Calculated properties

Task: estimate the r²SCAN+rVV10 result for the (100) Ag3CsSe2 surface (C2/m) (7.6 Å film).
Answer: EA 3.10 eV

Task: estimate the DFT-PBEsol result for a (010)-oriented film of cadmium germanium nitride (about 14 Å thick (on the ordered crystal's own axes), with Hg for the outermost Cd).
Answer: theoretical bandgap energy 0.97 eV

Task: estimate the SG4 result for BiLa2SbZr2 (Fmm2).
Answer: theoretical bandgap energy 0.00 eV

Task: estimate the HISS result for the (100) Ag2NiO2Se2Sr2 surface (I4/mmm) (4.0 Å film).
Answer: theoretical bandgap energy 0.00 eV

Q: What does AM05 give for the (10-10) GaLa6Sn2 surface (P-62m) (21.2 Å film) (remark: doubtful: it includes the strain energy of another functional's geometry)?
A: The surface energy per unit area is 0.98 J/m2.

Task: estimate the HISS result for the (001) CrN3Sr2 surface (P-1) (18.1 Å film).
Answer: EA 1.65 eV

Task: estimate the DFT (r2SCAN) result for Pb substituting for Nb (5-fold site) in Ba2Nb5O9 (P4/mmm) (1 in 10).
Answer: substitution energy E_sub 5.28 eV

Q: What does hybrid DFT (HSE06) give for MgPt4Sc5 (P4/mmm) (remark: doubtful)?
A: The average DOS within approximately ±0.2 eV of the Fermi level is 0.498 states/eV per atom.

Q: What does DFT (r2SCAN) give for Se(S) (site 1 of 4) in Bi3InS6 (Cmc21) (1 in 24)?
A: The substitution energy E_sub is 0.15 eV.

Q: What does hybrid DFT (HSE06) give for V(Ni)^{0} (next to 2 Ni, 3 Sb and 3 Sn) in Ni3Sb2Sn2 (P1) (35-atom cell)?
A: The average DOS within approximately ±0.4 eV of the Fermi level is 0.322 states/eV per atom.

Q: What does DFT (r2SCAN) give for Au4Yb (C2/m) (remark: doubtful: two programs disagree under PBEsol)?
A: The average DOS within approximately ±0.4 eV of the Fermi level is 3.075 states/eV per atom.

Task: estimate the DFT-PBEsol result for a (100)-oriented film of Al3PdSr (about 13 Å thick, with Sn for the outermost Al).
Answer: WF 3.91 eV

Q: What does DFT (r2SCAN) give for Ti(V) (site 1 of 2) in HfMoO6V2 (R3) (1 in 8) (remark: doubtful: the cells may be in different spin or electronic states, so their differences needn't come from the stated change)?
A: The average distance from the dopant site to its 6 nearest neighbors is 2.018 Å.

Task: estimate the hybrid DFT (HSE06) result for the (101) AcAsOZn surface (P4/nmm) (3.8 Å film).
Answer: theoretical direct gap Eg,dir 2.189 eV

Q: What does DFT (r2SCAN) give for the (110) BiNiO4 surface (I41md) (9.5 Å film)?
A: The surface energy per unit area is 0.85 J/m2.

Task: estimate the DFT-PBEsol result for Li2SOH2 (Pmn21).
Answer: hole conductivity effective mass (directional harmonic mean) 0.847 m_e, modulus of rigidity (Hill average) 11.14 GPa, E_Hill 30.04 GPa, maximum phonon frequency at Γ (simulation cell) 3584 cm-1, energy relative to the composition-weighted average of LiOH and LiSH in their Ama2 forms 22.19 meV atom⁻¹ and ν (Hill average) 0.348